PbSbTe3 [Cm] was studied in r2SCAN, where its volume equals 34.3 Å³/atom.
Within r2SCAN+U, monoclinic rhodium vanadate [#4] (spin-paired calculation) is found to have a volume of 9.9 Å³/atom.
Within r2SCAN, 3R-Nb₂CS₂ is found to have a density of 5.28 g/cm³, a cohesive energy of 6.28 eV/atom and a states at Fermi level of 0.162 per eV per atom.
Within r2SCAN+rVV10, cubic MnPo [#216] is found to have a volume of 33.9 Å³/atom.
Sn2SiS4 [P21] was studied in r2SCAN+rVV10, where its net magnetic moment equals 0.00 μB/atom.
Within r2SCAN, hexagonal Sc₃P₂S [#194] is found to have a volume of 18.6 Å³/atom.
Pr2MgNiO6 [R-3] was studied in r2SCAN, where its shear modulus equals 91 GPa and its Young's modulus equals 232 GPa.
Within HSE06, orthorhombic NaSi₂P₃ [#36] is found to have a calculated band gap of 2.11 eV.
tetragonal ordered BeTe₀.₅Se₀.₅ [#122] (carriers: holes) was studied in full matrix elements in PBEsol, on HSE06's bands, where its hole mobility from full matrix elements equals 440 cm²/(V s).
monoclinic SbNOF₆ [#4] was studied in r2SCAN+rVV10, where its density equals 3.64 g/cm³, its energy above competing phases equals -59 meV/atom and its cohesive energy equals 3.67 eV/atom.
Within the Boltzmann equation for a metal (on r2SCAN's electron-phonon coupling, with PBEsol's spin-orbit correction), rhombohedral TlSc₂C [#166] (spin-orbit: if heavy) is found to have a phonon-limited resistivity at 300 K in r2SCAN, with any correction for spin-orbit coupling of 15.69 μΩ cm, a phonon-limited resistivity at 300 K along the best direction of 10.84 μΩ cm, a ratio of the highest to the lowest resistivity by direction of 13.76, a mean free path of electrons at 300 K in r2SCAN, with any correction for spin-orbit coupling of 22.1 nm, a Drude lifetime of the electrons at 300 K in r2SCAN, with any correction for spin-orbit coupling of 31.1 fs and a resistivity at 300 K of a square wire 8 nm wide in r2SCAN, with any correction for spin-orbit coupling of 24.6 μΩ cm.
Within r2SCAN, hexagonal Mg₉Si₅ [#176] is found to have a net magnetic moment of 0.00 μB/atom.
As measured, GaN (F-43m) has a band gap of 3.3 eV (zincblende, 0 K, direct). zinc-blende gallium nitride [#216] was studied in HSE06, where its calculated least direct gap equals 3.00 eV.
cubic Ir₆VTa [#225] was studied in r2SCAN, where its volume equals 14.3 Å³/atom.
Within r2SCAN, monoclinic InMg₃N₃ [#10] is found to have a density of 4.06 g/cm³ and a cohesive energy of 3.77 eV/atom.
As measured, WMnSr2O6 (cubic, (NH4)3FeF6 type, Fm-3m) has a density of 6.59 g/cm³ (calculated from lattice constant). Within r2SCAN, monoclinic WMnSr₂O₆ [#14] is found to have a density of 6.59 g/cm³, an energy above competing phases of -40 meV/atom and a cohesive energy of 5.96 eV/atom.
The (013) surface of GeSi2O6 [P212121] was studied in r2SCAN, where its surface energy equals 1.83 J/m2.
orthorhombic GaAsS₃ [#36] was studied in rev-vdW-DF2, where its net magnetic moment equals 0.00 μB/atom.
trigonal AlBeAsTe [#156] was studied in QSGW, where its calculated band gap equals 3.17 eV.
tetragonal Na₂As [#140] was studied in r2SCAN, where its formation energy equals -0.44 eV/atom.
CaMg2P2 [P-3m1] was studied in HSE06, where its calculated least direct gap equals 3.19 eV, its density equals 2.32 g/cm³ and its energy above competing phases equals -108 meV/atom.
tetragonal GaZnBa₄N₄ [#141] was studied in r2SCAN+rVV10, where its net magnetic moment equals 0.00 μB/atom.
Within r2SCAN+rVV10, CrVO2(OH)2 [P21/c] is found to have a shear modulus of 109 GPa and a Young's modulus of 277 GPa.
tetragonal MgLa₅ [#123] was studied in PBEsol, where its bulk modulus equals 29 GPa.
hexagonal V₂Ag₂Te₃ [#194] (temperature: 300) was studied in r2SCAN, where its share of the heat-carrying phonons' scattering that is by four-phonon collisions at 300 K by the Boltzmann equation in r2SCAN equals 13.2 % and its free path beyond which half of the heat is carried at 300 K by the Boltzmann equation in r2SCAN equals 18.1 nm.
Within r2SCAN, rhombohedral Ta₂Sc₂C₃N [#166] is found to have a bulk modulus of 257 GPa.
the rhombohedral Co₃MnY₂ (10-11) surface [#166] was studied in r2SCAN (remark: perhaps lowered by a distortion), where its surface energy equals 1.39 J/m2.
LuPtP [F-43m] was studied in HSEsol, where its net magnetic moment equals 0.00 μB/atom.
Within r2SCAN, rhombohedral Al₁₉Ga₅Fe₇ [#148] is found to have a net magnetic moment of 0.00 μB/atom.
Within r2SCAN+rVV10, tetragonal germanium ditelluride [#122] is found to have a volume of 33.8 Å³/atom.
Within r2SCAN, Pr22ThOs7Tl4 [P63mc] (remark: 4f moments left out) is found to have a net magnetic moment of 0.00 μB/atom.
Within r2SCAN, orthorhombic HfCd₂O₄ [#62] is found to have a calculated least direct gap of 2.02 eV.